Compound, System, Method, Shortest S-Cl distance (center to ligand) [Å], Longest S-Cl distance (center to ligand) [Å], Cl-S-Cl angle [degrees]
gaseous SCl2⁻, "doublet, anion of: sulfur dichloride", ωB97X-D3(BJ), 2.261, 2.273, 151